1. the reaction SiH3N(CH3)2* → N(CH3)2* + SiH3* on Si-terminated PtSi(011) (axes b < a < c) precovered with 6.3 Cl per nm², 1.58 nm² cell: optB88-vdW//rev-vdW-DF2 (remark: the same calculation in rev-vdW-DF2 missed its lab check on clean surfaces' barriers; the surface itself rearranges; it binds differently on the clean surface) ΔE<sub>a</sub>,app (covered − clean), with gas-phase reference states 1.57 eV
2. GaP (gallium monophosphide) (F-43m), recoil event initiated on the phosphorus sublattice, single 20.6 eV recoil along [-0.2 -1 -0.57] in a 144-atom cell at 0 K, 4-fold Ga coordination, launched 29° from the vector to a bonded neighbour, initial line of flight passing 1.1 Å from the Ga atom 2.1 Å ahead: r²SCAN molecular dynamics number of surviving Ga vacancies 0.00, number of surviving P vacancies 0.00, number of surviving interstitials, off-site atoms and antisites 2, number of same-species replacements 0.00, final distance of the primary recoil atom from its original lattice site 2.2 Å
3. gaseous Al(tBu)Cl2, name: (tert-butyl)dichloroaluminium: binary-encounter-Bethe (BEB) theory on G0W0 levels//ωB97X-D3(BJ) (remark: not checked against measurements) electron-impact TICS at 10 eV 0.0108 Å², electron-impact TICS at 12 eV 0.318 Å², electron-impact TICS at 15 eV 2.63 Å², electron-impact TICS at 20 eV 7.80 Å², electron-impact TICS at 30 eV 14.9 Å², electron-impact TICS at 50 eV 20.3 Å²
4. hydroxylated monoclinic ZrO2(-111), with 4.5 bridging OH per nm², surface O atom (bonded to H and Zr, and to Hf of the adsorbate; 0.2 Å above the adsorbate-free surface's top heavy atom) beside intact adsorbed Hf(MeCp)2Me(OMe), coverage 0.75 per nm²: HSE06 ΔSCF on r²SCAN+rVV10 geometries (remark: its lab check passed, but had no case like this) BE(O 1s) relative to E<sub>vac</sub> of the surface prior to adsorption (single-line experimental calibration) 535.79 eV, O 1s BE shift from the substrate signal 1.15 eV
5. sodium- and boron-codoped wurtzite ZnO, with 16.7% and 16.7% of cation sites occupied, respectively, no applied stress, one quasirandom Zn<sub>32</sub>Na<sub>8</sub>B<sub>8</sub>O<sub>48</sub> supercell, single-domain homogeneous reversal by way of the h-BN-type structure: r²SCAN+rVV10 saddle-point volume per cation site 22.51 Å3, c/a ratio at the saddle point 1.317, computed E<sub>g</sub> (at the transition state) 1.4 eV
6. ligand-exchange pathway from SiCl(CH<sub>3</sub>)<sub>3</sub> + GeH<sub>4</sub> to SiHCl(CH<sub>3</sub>)<sub>2</sub> + GeH<sub>3</sub>CH<sub>3</sub> in the gas phase: transition-state theory with Eckart tunneling on ωB97M-V//ωB97X-D3(BJ) (remark: not checked against measurements) log10 of the ratio of reaction rate to collision rate at 100 °C in the high-pressure limit -48.9, log10 of the ratio of reaction rate to collision rate at 200 °C in the high-pressure limit -39.5, log10 of the ratio of reaction rate to collision rate at 300 °C in the high-pressure limit -33.4, log10 of the ratio of reaction rate to collision rate at 400 °C in the high-pressure limit -29.1
7. hydroxylated hexagonal La2O3(0001), with 10.0 OH per nm², reaction O-H* + O-La(iPrCp)2* → (O)2La(iPrCp)* + iPrCpH (later ligand exchange; following O-H* + La(iPrCp)3 → O-La(iPrCp)2* + iPrCpH; the grafted La is bonded to one O and two OH of the surface), 1.20 nm² cell: rev-vdW-DF2//r²SCAN+rVV10 (remark: r2SCAN+rVV10 missed its lab check on barriers) ΔE‡ 0.77 eV, reverse barrier from the adsorbed products 0.08 eV, overall energy barrier including desorption (largest rise from any state to a later one) 1.56 eV
8. reaction Rh(CH2CHCH2)(CO)2* → Rh(CO)2* + CH2CHCH2* on Si-terminated MnP-type RhSi(011) (axes b < a < c) precovered with 20.2 Rh per nm², surface cell area 1.58 nm²: harmonic transition-state theory on rev-vdW-DF2 (remark: this method missed its lab check on clean surfaces' barriers; an adsorbed state may be short-lived; it may split as it lands; the surface itself rearranges; may be too fast, as any rise to the separated fragments isn't counted) log10 k<sub>f</sub>(200 °C) in s⁻¹ 11.8, log10 k<sub>f</sub>(300 °C) in s⁻¹ 12.2, log10 k<sub>f</sub>(400 °C) in s⁻¹ 12.5
9. HCOOH* decomposition to HCOO* and H* on the (111) face of rhodium carrying 1.9 acetylacetonate groups per square nanometer, 1.57 nm² cell, acac: acetylacetonate: r²SCAN+rVV10//rev-vdW-DF2 (remark: the same calculation in rev-vdW-DF2 missed its lab check on clean surfaces' barriers; any barrier to entering the layer is left out; the slab's lower magnetic state isn't used) transition-state energy referenced to the vapor-phase reactant -0.74 eV
10. SiO<sub>2</sub> on 4H-SiC(0001) and (000-1), C dangling bond (backed by three Si) with added F (charge 0; 0.2 Å into the 4H-SiC from the interface at the C face (000-1) of 4H-SiC; nearest its centre are C at 0.7 Å, F at 0.7 Å and Si at 2.1 Å) in a stack: PBEsol on HSE06 geometries (remark: atoms' shifts narrowly missed their lab check; one small model of the interface) initial-state O 1s BE with the defect minus that without it, for one atom 3.1 Å from the defect center -0.05 eV, initial-state Si 2p BE with the defect minus that without it, for one atom 3.1 Å from the defect center -0.08 eV, initial-state contribution to the defect-induced Si 2p binding-energy shift ΔE<sub>B</sub> of an individual atom 3.2 Å from the defect center (algebraically lower of 2 distinct shifts at that distance) -0.09 eV, initial-state Si 2p BE shift due to the defect for the atom with the higher of 2 distinct values 3.2 Å from its center -0.02 eV, initial-state O 1s BE with the defect minus that without it, for one atom 3.3 Å from the defect center -0.17 eV, initial-state O 1s BE with the defect minus that without it, for one atom 3.5 Å from the defect center -0.12 eV
11. a-GaZnO (Ga:Zn = 5:1), O atom (bonded to 2 Ga and 1 Zn; 2.20 Å from the defect) at an O vacancy (charge 0; the missing O was bonded to 3 Ga; nearest metals Ga at 1.6 Å, Ga at 1.7 Å, Ga at 2.1 Å, Zn at 2.8 Å and Ga at 3.0 Å): r²SCAN (remark: not checked against measurements; a learned potential made the glass; with the core hole its sign may differ) initial-state O 1s binding energy relative to the average for oxygen in the defect-free film -0.20 eV, initial-state contribution to the O 1s binding energy shift, referenced to the same atom with no defect present 0.07 eV
12. hexagonal boron nitride, vacancy on the N sublattice complexed with Mg on the B site, at the measured lattice, charge -1, spin 1/2, about Cs symmetry, nucleus: N with 3 B at 1.43 to 1.46 Å, 1.46 Å from the atom with the most spin, mean of 2 alike: r²SCAN on HSE06 geometries (remark: in a test radical the isotropic part was over 25% off the all-electron value) isotropic hyperfine parameter A<sub>iso</sub> of ¹⁴N -1.12 MHz, dipolar hyperfine coupling T of ¹⁴N (A∥ = A<sub>iso</sub> + 2T) 0.39 MHz
13. am-InGaZnO<sub>4</sub> with a surface OH concentration of 6.9 per nm², N atom (in C6H18N3Ta; bonded to 2 C and Ta; N-C 1.45 Å, N-Ta 1.99 Å; one of 2 alike) of the adsorbed product of the step O-H* + O-Ta(NMe2)4* → (O)2Ta(NMe2)3* + HNMe2 (earlier: Ta(NMe2)5 binds at O-H and loses NMe2 as HNMe2), adsorbate coverage of 0.86 per nm²: HSE06 ΔSCF on r²SCAN+rVV10 geometries (remark: its lab check passed, but had no case like this; one small patch, and a learned potential made the glass; the surface is metastable, as it has a lower form; the product may have lower forms) BE(N 1s) relative to E<sub>vac</sub> of the surface prior to adsorption (single-line experimental calibration) 403.42 eV
14. perovskite LaLuO3, (111) film at 0% biaxial strain, space group Pnma, pseudocubic axes a ≤ b ≤ c, single domain at 0 K and fixed strain: LDA (remark: not checked against measurements) smallest principal value of the zero-frequency dielectric tensor 25.2, intermediate principal component of the diagonalized static dielectric tensor 28.0, highest principal value of the static permittivity tensor 35.7
15. cubic Y2O3 (Ia-3), Zr on Y's site next to a vacancy of O, charge -1, on the Y site with 6 O at 2.25 to 2.33 Å, atom: O with 3 Y at 2.25 to 2.28 Å and 1 Zr at 2.39 Å, 2.4 Å from the defect: r²SCAN (remark: the ground state's spin is unsure; the vacancy's electrons may be shared out unevenly) QTAIM atomic charge of O in the ground state -1.48 e, change in O Bader charge relative to the perfect crystal -0.01 e
16. clean (10-10) surface of GaN, one impact of a neutral 15 eV Ar atom, normal impact, line of incidence missing the top N by 1.79 Å and the Ga 0.3 Å below the top by 1.80 Å, substrate at 0 K, z measured downward from the highest host atom, z < 0 above: r²SCAN molecular dynamics (remark: one trajectory, not a mean) E<sub>kin</sub>,slab(t = 204.3 fs) 5.52 eV